DFT results

With ωB97M-V//ωB97X-D3(BJ), we obtain for gaseous Co(tmeda) (name: (tetramethylethylenediamine)cobalt) (remark: the doublet is spin-contaminated, so the true gap may differ much; a ground state's spin is unsure) a relative electronic energy of the doublet state (quartet = 0) of 0.11 eV. With LAK + Landauer transport, we obtain for H at the Σ17 (410)[001] symmetric tilt grain boundary in fcc Cu (interstitially segregated, 1.26 solute atoms per square nanometre) (remark: the same calculation in r2SCAN missed its lab check on pure metals' clean boundaries; may not be converged) a change in specific resistance relative to the clean grain boundary of 0.024 fΩ m², a resistance–area product (RA) of 0.158 fΩ m², a R̄ of 15.1 % and a specific Landauer conductance (per unit area) of 0.9606 ×10¹⁵ S/m². Calculations on the gas-phase reaction HfCl4 + Si(OCH3)(OSiH3)3 → Hf(CH3O)Cl3 + SiCl(OSiH3)3 (second reactant: a molecular model of a methoxy group; surface modeled: silica) with ωB97X-D3(BJ) yield a new Hf–O bond length in the first product of 1.87 Å, a Hf-O Mayer BO (bond formed, product 1) of 1.17, a Hirshfeld charge q(Hf) in the first product of 0.71 e, a Si-Cl distance (new bond, second product) of 2.06 Å, a MBO of the newly formed Si–Cl bond in product 2 of 1.12 and a Hirshfeld atomic charge of silicon at the reaction centre in the second product of 0.57 e. Calculations on a Zn atom (bonded to 5 O at 1.99 to 2.28 Å) in a-InGaZnO (In:Ga:Zn = 1:3:2) (defect-free, melt-quenched sample 1) with LAK on r²SCAN geometries (remark: such values missed their lab check; a learned potential made the glass; the sign means little, as η is near 1) yield a ⁶⁷Zn quadrupolar coupling constant C_Q of 18.7 MHz. Calculations on solid Ir(C8H8)(C5H5) (C8H8 has SMILES C1=CC=CC=CC=C1) (molecular solid, P21/c, 4 f.u. per primitive cell, assumed isostructural with the cobalt analogue) with r²SCAN+rVV10//rev-vdW-DF2 (remark: the same calculation in rev-vdW-DF2 missed its lab check on differences between like compounds) yield a static sublimation energy without vibrational contributions of 106.4 kJ/mol and a Δ_subH at 298 K (approximated by static Δ_subE − 2RT) of 101.4 kJ/mol. With LAK + defect scattering theory, we obtain for Al at a substitutional site in Rh (Fm-3m, #225) a dilute-limit defect resistivity per at.% of 3.13 μΩ cm per at.%. With ωB97M-V//ωB97X-D3(BJ), we obtain for the gas-phase dissociation CuBr2⁻ → CuBr⁻ + Br (remark: not checked against measurements; the double hybrid and the other functionals disagree) a dissociation energy at 0 K of 4.87 eV. Calculations on Co(iPr-amd) adsorbed on Al/Co-terminated CoAl(110) (iPr-amd: N,N'-diisopropylacetamidinate) with RPBE//rev-vdW-DF2 (remark: the same calculation in rev-vdW-DF2 missed its lab check; the program warned about an electronic state) yield a formation energy referenced to solid Co and gas-phase CH4, NH3 and H2 of 9.27 eV. Calculations on SiO2 (P3121, #152) (α-quartz type, equibiaxial tensile strain in the (10-10) plane, relaxed along the plane normal) with DFT (r2SCAN) yield an out-of-plane strain at 6.2% biaxial strain of -0.8 %, an out-of-plane strain at 6.5% biaxial strain of -1.1 %, an out-of-plane strain at 7% biaxial strain of -1.6 %, an out-of-plane strain at 8% biaxial strain of -2.6 %, an out-of-plane strain at 10% biaxial strain of -4.6 % and an out-of-plane strain at 12% biaxial strain of -6.7 %. Calculations on the cleavage of the Ge–Si bond by aqueous OH⁻ in the GeH2(SiH3)-SiH3 cluster model of SiGe (direct mechanism with no adduct intermediate, 3 additional explicit waters, etchant concentration 1 mol/L) with ωB97M-V/C-PCM//B3LYP-D4 (remark: this method missed its lab check; no saddle was found, so a constrained structure stands in for it) yield a G(TS1) − G(separated reactants) at 25 °C (forming Ge–O and breaking Ge–Si with H transfer) of 116.8 kJ/mol. Calculations on the reaction Ru(acac)2(CO)2* + O* → Ru(acac)2(CO)* + CO2* on Ru(0001) (acac: acetylacetonate) with rev-vdW-DF2 (remark: this method missed its lab check; only an estimate, as no saddle converged) yield an activation energy Ea (reference: reactants adsorbed separately) of 1.18 eV. Calculations on α-ThSi2-type LaSi2 (I41/amd, #141) with r²SCAN with spin–orbit coupling (remark: not checked against measurements) yield an electron-phonon coupling parameter of 0.544, a λtr along the a axis of 0.541, a c-axis transport electron–phonon coupling constant of 0.513 and an Allen-Dynes logarithmic average phonon frequency of 19.9 meV. With transition-state theory on r²SCAN+rVV10, we obtain for the reaction P=O + H2O → P(OH)-OH of one molecule with one P=O bond in glassy phosphosilicate network of composition Si32P4O74 with 0.125 P atoms per Si (selected typical bond: 1.45 Å, bonds from target P to O: 1.45, 1.55, 1.55 and 1.59 Å, coordination of the double-bond O: 1 P) (remark: not checked against measurements; the glass is a bond-switching model; no tunnelling or back reaction) a log10(A/s⁻¹) at 900 °C (ZPE term included in A) of 12.1. With ωB97X-D3(BJ), we obtain for gaseous SbCl3(PH3) (name: trichloro(phosphine)antimony) a θ_max(Cl–Sb–P) of 165 °. With hybrid DFT (HSE06), we obtain for Co on Hf's site in monoclinic HfO2 (P21/c) (net spin 3 μB at charge +2 and 2 μB at charge +1, in a metastable form at charge +2) (remark: the same atoms are lower as another defect; the spin is unsure) a mass-weighted displacement ΔQ between charge states +2 and +1 of 3.20 amu^½ Å and a largest atomic displacement between the +2 and +1 charge states of 0.15 Å. Calculations on Si (Fd-3m) with B on 0.781% of the Si sites (3.9×10²⁰ cm⁻³) (periodic array of neutral dopants, at the undoped r2SCAN lattice, site symmetry -43m) with DFT (r2SCAN) (remark: not checked against measurements) yield a ⟨dNN⟩ around B of 2.093 Å, an off-site displacement of the boron atom of 0.00 Å and an average nearest-neighbor distance of the replaced atom in the undoped crystal of 2.357 Å. Calculations on an isolated neutral C–Re atom pair (lowest electronic state found, relative to the separated-atom limit) with scalar-relativistic r²SCAN (remark: not checked against measurements; lacks spin-orbit coupling, which matters here) yield an interatomic potential energy U(r) at r = 0.8 Å of 123.8 eV, an interatomic potential energy U(r) at r = 0.9 Å of 70.16 eV, an interatomic potential energy U(r) at r = 1 Å of 38.49 eV, an interatomic potential energy U(r) at r = 1.1 Å of 19.43 eV, an interatomic potential energy U(r) at r = 1.2 Å of 7.998 eV and an interatomic potential energy U(r) at r = 1.3 Å of 1.149 eV. With ωB97X-D3(BJ), we obtain for gaseous Ti(NEtMe)3⁻ (triplet, anion of: tris(ethylmethylamido)titanium) a Ti–N interatomic distance (central atom to ligand) of 2.022 Å, a smallest angle between two Ti–N bonds at the same Ti atom of 112 ° and a θ_max(N–Ti–N) of 117 °. Calculations on the Mo_Cu defect 3.5 Å beneath the Al-terminated (001) surface of θ-CuAl2 with RPBE on rescaled rev-vdW-DF2 geometries (remark: the same calculation in rev-vdW-DF2 missed its lab check on pure metals) yield a reaction energy ΔE for host + Mo(s) → Mo-substituted host + Cu(s) of 1.25 eV. Calculations on an In atom (neighbours O at 2.12, 2.15, 2.17, 2.25 and 2.43 Å; H at 1.91 Å; nearest metal Zn at 3.01 Å; 1.91 Å from the defect) at an O vacancy holding two H (charge 0; as two H on metals; the missing O was bonded to 2 In and 1 Ga; nearest metals Ga at 1.7 Å, In at 2.0 Å, In at 2.4 Å, Ga at 3.3 Å and Zn at 3.8 Å) in low-density a-InGaZnO4 model with ρ = 4.75 g·cm⁻³ with DFT (r2SCAN) (remark: such values missed their lab check, which had only other elements; a learned potential made the glass) yield a ¹¹⁵In quadrupolar coupling constant C_Q of -198 MHz and an EFG asymmetry parameter η of 0.58. With r²SCAN+rVV10//rev-vdW-DF2, we obtain for AlI on Al/Ni-terminated NiAl(110) with 7.5 preadsorbed Cl atoms/nm² (surface cell area 0.94 nm²) (remark: the same calculation in rev-vdW-DF2 missed its lab check on clean surfaces) an E_ads (negative if bound) of -3.50 eV and a shift in adsorption energy vs. the clean surface (positive if weaker) of -0.55 eV. Calculations on CO on Mo(110) with detailed balance with unit sticking on r²SCAN+rVV10//rev-vdW-DF2 (remark: the same calculation in rev-vdW-DF2 missed its lab check on binding energies) yield a log10(k_des/s⁻¹) at 200 °C of -6.7, a log10(k_des/s⁻¹) at 300 °C of -2.8 and a log10(k_des/s⁻¹) at 400 °C of -0.1. With PBE0-D3(BJ) on r²SCAN+rVV10 geometries, we obtain for the reaction Si-N + HCl → Si-Cl + H-N of one molecule with one Si-N bond in hydrogenated amorphous silicon carbonitride (SiCN:H) with 39% H (modelled as Si36N22C28H54) (at one 1.77 Å bond picked as typical, with the attacked Si bonded to 1 N and 3 C, and the leaving N to 3 Si at angles of 113° and 119° to the bond) (remark: not checked against measurements; the glass is a bond-switching model) an energy of the molecular precursor state relative to the gas-phase molecule plus the empty glass of -0.41 eV. Calculations on Co at an interstitial site in α-Al2O3 (overall spin moment 0 μB when the defect charge is +3, 1 μB when it is +2, metastable arrangement when it is +2) with DD-r²SCAN (remark: a lower electronic state was found; such values missed their lab check) yield a vertical photoluminescence energy for electron capture at charge +3 of 5.51 eV, a vertical excitation energy from the defect level to the CBM, initial charge state +2 of 8.89 eV, a vertical photoluminescence energy for hole capture at charge +2 of 1.26 eV and a vertical excitation energy from the VBM to the defect level, initial charge state +3 of 4.64 eV. With optB88-vdW//rev-vdW-DF2, we obtain for CH3CH2O* → CH3CHO* + H* on W(110) (remark: the same calculation in rev-vdW-DF2 missed its lab check) a forward activation barrier from the adsorbed reactant of 0.92 eV. Calculations on V_Mo–V_Se divacancy in free-standing monolayer 2H-MoSe2 with dielectric-dependent range-separated hybrid r²SCAN (remark: such values missed their lab check) yield a (1-/2-) defect level above the top of the valence band of 2.20 eV, a (1-/2-) defect level below the bottom of the conduction band of 0.24 eV and a CTL (-1/-2) w.r.t. vacuum of -3.79 eV. With one-shot HSE06 on r²SCAN+rVV10 orbitals and geometries, we obtain for a free-standing (110) film of 3 cation layers cut from non-polar orthorhombic (Pbcn) Hf0.5Zr0.5O2 (indexed on a 5.0 × 5.7 × 5.2 Å cell, Hf and Zr in alternate planes, bare) (remark: not checked against measurements) a specific surface energy (mean of both faces) of 1.40 J/m^2, an energy with respect to the bulk monoclinic (P21/c) phase of 656.3 meV per cation and an energy of the parent bulk crystal relative to the bulk monoclinic (P21/c) phase of 82.6 meV per cation. Calculations on an O atom (bonded to 1 In and 3 Zn; to 1 In and 4 Zn without the defect; 3.95 Å from the defect) at interstitial H (charge +1; as a hydroxyl; nearest metals Zn at 2.4 Å, In at 2.5 Å, Zn at 2.6 Å, In at 2.7 Å and Zn at 2.7 Å) in amorphous In-Zn oxide (In:Zn = 1:1) with LAK on r²SCAN geometries (remark: such values missed their lab check; a learned potential made the glass; includes a lasting rearrangement of the glass) yield a C_Q(¹⁷O) of 1.32 MHz. With rev-vdW-DF2, we obtain for the band of the symmetric N-H stretch of weakly hydrogen-bonded NH2 bonded to Al (6 modes per cell) at the reacting site before the step N-H* + MoO2Cl2 → N-MoO2Cl* + HCl on AlN(10-10) surface with each top-layer Al capped by one NH2 and each top-layer N by one H (cell area 0.9 nm²) a harmonic vibrational frequency (intensity-weighted average) of 3328 cm⁻¹. With RPBE, we obtain for a regular Si-O bond near the interface of SiO2 on Si(001) (0.7 Å into the amorphous SiO2 from interface 1, total charge 0, reaction: among the atoms of Si-O + H2O, a step that breaks O-H and forms Si-O and O-H) (remark: one path at one site in one model; the reactants have a lower arrangement; not checked against measurements) a ΔEIS vs. neutral site + H2O(g) of 0.97 eV. Calculations on one S atom on free-standing pristine monolayer h-BN (at the transition state for passing through) with r²SCAN+rVV10 (remark: bonds of the sheet break open; within the noise) yield a 3rd highest guest harmonic frequency in the rigid-membrane approximation of 26 cm⁻¹. Calculations on the gas-phase dissociation VMe3⁺ (rearranged) → VMe2 + CH3⁺ with ωB97M-V//ωB97X-D3(BJ) (remark: not checked against measurements) yield a dissociation energy at 0 K of 5.51 eV.